melt-quenched amorphous Ge<sub>36</sub>Se<sub>50</sub>S<sub>14</sub>; r2SCAN meta-GGA (remark: a learned potential made the glass); static dielectric constant ε<sub>0</sub> 8.46